Calculated properties

With ωB97M-V//ωB97X-D3(BJ), we obtain for the reactant complex of the gas-phase oxidative addition CuCp + Si2H6 → Cu(SiH3)2Cp (singlet) (remark: not checked against measurements) a H_rel (298 K, separated reactants as zero) of -107.1 kJ mol⁻¹.

With r2SCAN on HSE06 geometries, we obtain for a B–Ge defect pair (B_Si–Ge_Si) in quartz (silicon(IV) oxide) (P3_221, trigonal) (charge +1, spin 1, about C1 symmetry, nucleus: Ge with 4 O at 1.71 to 1.79 Å, part of the defect, 3.55 Å from the atom with the most spin) (remark: HSE06, which gave the structure, may spread the hole too far; the isotropic part lacks core polarization) an isotropic hyperfine coupling A_iso of the ⁷³Ge nucleus of 2.83 MHz and a ⁷³Ge dipolar hyperfine constant T (A∥ = a_iso + 2T) of -0.18 MHz.

With LC-ωPBE-D3(BJ)/SMD//B3LYP-D4, we obtain for Ge–Si bond cleavage in GeH2(SiH3)-SiH3 (SiGe cluster model) by HF with HCl in aqueous solution (3 further explicit waters, etchant at 1 mol/L, its parts already together, direct path with no adduct) (remark: this method missed its lab check; the change with temperature is unreliable; ωB97M-V's barriers for Ge and SiGe are far above those from measured etch rates) a common logarithm of the transition-state theory (TST) rate per bond per second with 1 molar pre-associated etchant at 80 °C of -14.7.

Calculations on a Ga atom (bonded to 4 O at 1.83 to 1.86 Å) in amorphous indium gallium zinc oxide with an atomic ratio of In:Ga:Zn = 2:1:2 (defect-free, quenched sample 2) with r2SCAN with semicore states (remark: such values missed their lab check; a learned potential made the glass; the sign means little, as η is near 1) yield a ⁷¹Ga C_Q of 10.5 MHz.

With DFT (r2SCAN), we obtain for non-polar orthorhombic (Pbcn) HfO2 with Zr on 25% of the cation sites, with the dopants filling adjacent cation planes in turn, normal to the polar phase's a axis (stress-free, Hf24Zr8O64 cell) (remark: not checked against measurements) a ΔE vs. Pca2_1 of 34.1 meV per formula unit.

With r2SCAN on HSE06 geometries, we obtain for Li substituting for Ga in gallium mononitride (GaN) (charge +1, spin 3/2, about Cs symmetry, nucleus: N with 3 Ga at 1.91 to 1.92 Å and 1 Li at 1.95 Å, 3.35 Å from the atom with the most spin) (remark: a lower, rearranged state exists; the ground state is unsure; in a test radical the isotropic part was over 25% off the all-electron value) a ¹⁴N isotropic hyperfine coupling constant of 4.42 MHz and a dipolar hyperfine coupling T of ¹⁴N (A∥ = A_iso + 2T) of 2.43 MHz.

With CCSD(T)//ωB97X-D3(BJ), we obtain for gaseous CFBr (name: bromofluoromethylene) an ionization energy without geometry relaxation of 10.56 eV and a first adiabatic ionization energy of 9.87 eV.

With DFT (r2SCAN), we obtain for gadolinium-doped Hf0.5Zr0.5O2 in the polar Pca2_1 phase, Gd on 6.25% of cation sites with compensating V_O on 1.56% of O sites ((111) film at -1% biaxial strain, one quasi-random Hf15Zr15Gd2O63 cell, uniform polarization reversal with oxygen crossing the cation planes, through Pbcm) (remark: not checked against measurements) an energy barrier to polarisation reversal, ΔEb of 148.7 meV per formula unit, an E_reversed − E_initial (dopants fixed in place) of 7.2 meV per formula unit and a c-axis spontaneous polarization, half the polarization change on switching of 66.5 μC/cm2.

Calculations on the gas-phase reaction In(OiPr)3 + NH3 → In(NH2)(OiPr)2 + iPrOH with PBE0-D3(BJ) (remark: not checked against measurements; the saddle lies below the separated products; the reactants first form a complex; the barrier from the reactants' complex may be much higher) yield a one-step enthalpic barrier at 298 K, measured from the isolated reactants of -42.6 kJ mol⁻¹ and an entropic term ΔS‡ of the one-step barrier at 298 K and 1 bar, measured from separated reactants of -149 J/(mol K).

Calculations on a Ga atom (neighbours O at 1.83, 1.83 and 1.86 Å; nearest metal Ga at 3.09 Å; 1.72 Å from the defect) at an O vacancy (charge +1; the missing O was bonded to 1 In and 2 Ga; nearest metals Ga at 1.7 Å, In at 1.9 Å, Ga at 2.6 Å, Ga at 3.3 Å and In at 3.4 Å) in amorphous In-Ga mixed oxide with a molar In-to-Ga ratio of 1:1 with HSE06 on r2SCAN geometries (remark: not checked against measurements; a learned potential made the glass; this method's Ga and In couplings were 30 to 70% too small in two measured radicals; the isotropic part lacks core polarization; this form is never the stable one in HSE06) yield an A_iso(⁶⁹Ga) of 776 MHz, a ⁶⁹Ga principal HFCC (smallest in magnitude) of 722 MHz, an intermediate-magnitude principal value of the ⁶⁹Ga hyperfine tensor of 725 MHz and a principal value of A(⁶⁹Ga) with the largest magnitude of 883 MHz.

With CCSD(T)//ωB97X-D3(BJ), we obtain for the gas-phase dissociative ionization e⁻ + Ga(OMe)3 → Ga(OMe)2⁺ + OCH3 + 2 e⁻ (remark: not checked against measurements) a thermodynamic threshold (T = 0 K) of 11.24 eV.

With DFT (r2SCAN), we obtain for aluminum- and scandium-doped Pca2_1 HfO2 with the two dopants on 6.25% and 6.25% of the cation sites respectively and 3.12% of the O sites vacant for charge compensation (stress-free, one quasi-random Hf28Al2Sc2O62 cell, single domain, axis 1 the long one and 3 along the polarization as counted from fluorite) (remark: not checked against measurements; functionals disagree widely) a piezoelectric modulus e33 of 0.11 C/m².